Simulation summary

HSE06 run on polar o-Hf0.5Zr0.5O2 with 6.25% of the cations replaced by La and 1.56% of the O sites left vacant as compensation, 0 GPa, Hf15Zr15La2O63 quasirandom supercell, single configuration, single domain, 1-axis on the long axis, 3-axis on the polarization vector as defined from cubic fluorite (remark: not checked against measurements) finished: stiffness coefficient C44 = 88 GPa, stiffness coefficient C55 = 73 GPa, stiffness coefficient C66 = 108 GPa
r2SCAN+rVV10 run on polar orthorhombic (Pca21) HfO2, (001) layer strained biaxially by -3%, no domain walls, long axis as 1 and polarization direction as 3, fluorite taken as the nonpolar reference (remark: not checked against measurements) finished: stiffness coefficient C44 = 105 GPa, stiffness coefficient C55 = 118 GPa, stiffness coefficient C66 = 171 GPa
r2SCAN run on polar o-ZrO2 with 6.25% of the cations replaced by Al and 1.56% of the O sites left vacant as compensation, ε_biax = 0%, (001) film, one Zr30Al2O63 SQS, monodomain, axes: 1 long, 3 along P (P = 0 in fluorite) (remark: not checked against measurements) finished: stiffness coefficient C44 = 67 GPa, stiffness coefficient C55 = 49 GPa, stiffness coefficient C66 = 86 GPa
PBEsol run on Ge-substituted Pca2₁ ZrO2, 6.25% of cation sites, ε_biax = -1%, (001) film, one Zr30Ge2O64 SQS, monodomain, axes: 1 long, 3 along P (P = 0 in fluorite) (remark: not checked against measurements) finished: stiffness coefficient C44 = 78 GPa, stiffness coefficient C55 = 73 GPa, stiffness coefficient C66 = 113 GPa